First-principles data

ordered Sc0.6In0.4N in C2/m, monoclinic, substitutional zirconium impurity at the indium site (Zr_In), substituted fraction x = 1/6 by PET-OMat-S (machine-learned potential) -> energy of substitution -4.28 eV
ordered Al0.5In0.5P in P-4m2, tetragonal by WC (remark: doubtful: it includes the strain energy of another functional's geometry) -> E_mix (ref. InP and AlP, both F-43m) 11.06 meV per atom
Al2PtCo in P21, monoclinic, (0 0 1) surface plane, slab thickness = 9.4 Å by PBEsol -> magnetic moment 0.00 μB/atom
ordered GaP0.2As0.8 in R3m, rhombohedral, (11-20) surface plane, slab thickness = 8.1 Å by HSE06+D3(BJ) -> computed minimum vertical band gap 2.012 eV; vs measured: GaP0.2As0.8 (alloy, F-43m): band gap = 1.67 eV (polycrystal, 1e+17 carriers per cm³, 300 K, direct, electroreflectance)